Compound	Symmetry	Functional	Remark	Formation energy [eV per atom]
rhombohedral BaSiF	R-3m	HSE06	doubtful: it includes the strain energy of another functional's geometry	-2.2